Compound  Symmetry  System  Functional  Result
PbCdSn2Sb4  I-4  -  DFT (LDA)  N(E) within ~0.2 eV of EF 0.461 states/eV per atom
MgZr2C  R-3m  on the lattice of MgTi2C  hybrid DFT (HSE06)  N(E) within ~0.2 eV of EF 0.225 states/eV per atom; mean Fermi velocity ⟨vF⟩ 5.215 10⁵ m/s